Computed values

(0001)-oriented β-Si3N4 covered by NH2 and NH species at respective areal densities of 6.0 and 6.0 per nm², etch step (*N)2(*NH)Ge(NH2) + HF(g) + H2O(g) → (*N)2(*NH)GeF + H2O(g) + NH3(g) (HF replacing NH2, with H2O as the proton's relay; Ge in place of the reacting Si atom), simulation box with 1.50 nm² in-plane area by transition-state theory on r2SCAN+rVV10 (remark: this method missed its lab check on barriers) → decadic logarithm of the barrier-crossing rate constant in s⁻¹ from the adsorbed state at 25 °C -4.4, decadic logarithm of the barrier-crossing rate constant in s⁻¹ from the adsorbed state at 250 °C 3.0, decadic logarithm of the barrier-crossing rate constant in s⁻¹ from the adsorbed state at 600 °C 6.9
amorphous SiO2 with a surface OH density of 4.1 nm⁻², reaction O-H* + O-SnMe3* → (O)2SnMe2* + CH4 (later ligand exchange; following O-H* + SnMe4 → O-SnMe3* + CH4; the grafted Sn is bonded to one O of the surface), simulation box cross-sectional area: 1.45 nm2 by transition-state theory on HSE06-D3(BJ)//r2SCAN+rVV10 with a ωB97M-V cluster correction (remark: r2SCAN+rVV10 missed its lab check on barriers; may be largely strain; one patch of a glass that a learned potential made) → log₁₀[k(100 °C)/s⁻¹] for the barrier-crossing step -8.5, log₁₀[k(200 °C)/s⁻¹] for the barrier-crossing step -4.4, log₁₀[k(300 °C)/s⁻¹] for the barrier-crossing step -1.7, log₁₀[k(400 °C)/s⁻¹] for the barrier-crossing step 0.2